Compound & Symmetry & Method & Absolute difference between majority- and minority-spin VBM energies [eV] & Spin splitting between the conduction band edges [eV] \\
\hline
TlPb2NpCl8 & P2/m & r2SCAN+U & 1.13 & 0.03 \\
Ag$_{2}$FeCrO$_{4}$ & P-3m1, trigonal & r2SCAN+U & 0.28 & 0.19 \\
Li8CoO6 & P63cm & r2SCAN+U & 0.01 & 3.71 \\
Ni2MnV3(PO4)6 & P1 & r2SCAN+U & 1.69 & 0.95 \\